| Crystal | Symmetry | Theory | Result |
|---|---|---|---|
| KCo2Se2 | I4/mmm | r2SCAN | valence-band hole effective mass within the ab plane 2.0 mₑ; hole effective mass along c 1.1 mₑ |
| CaCF | C2/m, no. 12 | r2SCAN shifted to the HSE06 gap | direct-transition absorption onset at α = 1 × 10⁴ cm⁻¹ 4.68 eV; theoretical E_onset − E_g 0.21 eV; direct-transition absorption onset at α = 10 × 10⁴ cm⁻¹ 4.95 eV; direct optical absorption coefficient α at λ = 589 nm 0.00 per μm; η_max of an ideal 0.5 μm thick solar cell (direct transitions only) 0.0 % |
| LaHf2Fe9 | R-3m, no. 166 | r2SCAN | Fe–Fe nearest-neighbor distance 2.44 Å; shortest Hf–Fe bond length 2.88 Å; shortest La–Fe bond length 2.91 Å |
| LaHfIr2Al | I-4m2, no. 119 | r2SCAN | reflectance trough wavelength 610 nm; R_min at the reflectivity dip 43 % |
| BaMg6Ga2 | P4/mmm, no. 123 | r2SCAN | incompressibility 40 GPa |
| La2Rh3AgSn4 | P-4m2, no. 115 | r2SCAN | shortest Rh–Sn bond length 2.57 Å; shortest Ag–Sn bond length 2.70 Å; shortest La–Sn bond length 3.48 Å |
| LaZn2Al2 | I4/mmm, no. 139 | r2SCAN | C_abs/V of a small sphere in water (400–700 nm) 12 μm²/μm³; C_abs/V of a small sphere in water (700–1350 nm) 4.9 μm²/μm³ |
| C11H12N2O9 | P-1, no. 2 | r2SCAN+rVV10 | energy separation ΔE to the next valence band 0.04 eV |
| layered perovskite Sr2TiO4 | - | r2SCAN | energy separation ΔE to the next valence band 0.13 eV |
| Li8Mn4O11 | P1 | r2SCAN+U shifted to the HSE06 gap | n (λ = 589 nm, E at 19° to b) 2.10; refractive index at 589 nm for light polarized at 9° to a 2.24; refractive index at 589 nm nearly normal to the ab plane 2.27 |
| Ra2CaReO6 | Fm-3m | HSE06 | theoretical E_g (direct) 1.22 eV |
| Ba2AsAt | R-3m, no. 166 | r2SCAN+rVV10 | shortest Ba–As bond length 3.26 Å; shortest Ba–At bond length 3.76 Å |
| Hf2PbC | P63/mmc | r2SCAN | density of states at the Fermi level with spin-orbit coupling 0.36 per eV per atom |
| Mg5Pd6As | Cmmm, no. 65 | r2SCAN | CIELAB lightness 80; CIELAB a* 0.00; b* 9; colour coordinate C* (CIELAB) 9 |
| Ta4VW5 | P4/mmm | r2SCAN | ⟨q_Bader⟩(Ta) 0.68 e; ⟨q_Bader⟩(V) 0.77 e; ⟨q_Bader⟩(W) -0.70 e |
| NpZrN2Te | P2_1/m, no. 11 | r2SCAN shifted to the HSE06 gap | theoretical E_onset − E_g 0.15 eV; direct-transition absorption onset at α = 10 × 10⁴ cm⁻¹ 1.92 eV; direct optical absorption coefficient α at λ = 589 nm 19 per μm; η_max of an ideal 0.5 μm thick solar cell (direct transitions only) 27.6 % |
| Na3AlCr2S6 | C2/m, no. 12 | r2SCAN | mean-field critical temperature 85 K; Weiss temperature 84 K |
| C12H14Cu3I3N4S | P-1 | r2SCAN+rVV10 | theoretical E_g (direct) 0.98 eV; bandgap calculated with spin–orbit coupling (SOC) 0.90 eV |
| TaNb2W | F-43m, no. 216 | r2SCAN | E_f -0.03 eV atom⁻¹ |
| ordered Cs2Rb0.5Na0.5Bi | P-6m2, no. 187 | r2SCAN+rVV10 | V_zz(Rb) 9.39 ×10²¹ V/m²; Rb quadrupolar asymmetry parameter η_Q 0.00; Rb NQCC (absolute value) 30.3 MHz; highest nuclear quadrupole resonance frequency of rubidium 15.1 MHz; V_zz(Na) 1.30 ×10²¹ V/m²; Na quadrupolar asymmetry parameter η_Q 0.00 |
| Zr3Co4Ge2Si2 | Immm | r2SCAN | average volume per atom 14.5 Å³/atom |
| ordered Cs0.5Rb0.5AsS2 | C2, no. 5 | r2SCAN+rVV10 | ⟨q_Bader⟩(Cs) 0.82 e; ⟨q_Bader⟩(Rb) 0.84 e; ⟨q_Bader⟩(As) 0.83 e; ⟨q_Bader⟩(S) -0.83 e |
| Sc2CoAu | P4/mmm | r2SCAN | Co NQCC (absolute value) 14.6 MHz; highest nuclear quadrupole resonance frequency of cobalt 3.14 MHz |
| Bi14Mo5O36 | C2, no. 5 | r2SCAN | rigidity modulus 33.3 GPa; Young's modulus 86.8 GPa; Poisson's ratio 0.30; theoretical density 7.92 g cm⁻³; bulk modulus 73.0 GPa; universal anisotropy factor A_U 0.38 |